Fe2Co4GaSi (P4/mmm), (112) surface by r2SCAN meta-GGA -> work function φ 4.73 eV
NiAs-type vanadium monophosphide(10-12) (P6_3/mmc, No. 194) by r2SCAN meta-GGA -> work function φ 4.54 eV
ZrW7(201) (P4/mmm, No. 123) by r2SCAN meta-GGA -> work function φ 4.05 eV
CaCu5-type SrCu5(30-31) by r2SCAN meta-GGA -> work function φ 3.42 eV
Th2Tl(332) (I4/mcm, No. 140) by r2SCAN meta-GGA -> work function φ 3.52 eV
TiZnAl2 (P4/mmm), (111) surface by r²SCAN+rVV10 -> work function φ 4.62 eV
G-phase V6Ni16Si7(100) by r2SCAN meta-GGA -> work function φ 4.91 eV
W3Mo4(118) (I4/mmm, No. 139) by r2SCAN meta-GGA -> work function φ 3.95 eV
ScBC(10-12) (P6_3/mmc, No. 194) by r2SCAN meta-GGA -> work function φ 3.60 eV
ZrTaO4(10-1) (P2_1/c, No. 14) by r2SCAN meta-GGA -> work function φ 4.32 eV
Th2SI2(0001) (R-3m, No. 166) by r²SCAN+rVV10 -> work function φ 3.39 eV
CaY3In4 (R-3m), (01-15) surface by r²SCAN+rVV10 -> work function φ 3.36 eV
alpha-WB (I41/amd), (105) surface by DFT (PBEsol) -> work function φ 5.05 eV
UIr2Ge2(112) (P4/nmm, No. 129) by r2SCAN meta-GGA -> work function φ 4.17 eV
B2 NiSi (Pm-3m), (100) surface, no spin by r2SCAN meta-GGA -> work function φ 4.98 eV [measured: NiSi (Pnma): work function 4.82 eV]
Sc8RuAg2 (C2/m), (10-1) surface by r2SCAN meta-GGA -> work function φ 3.45 eV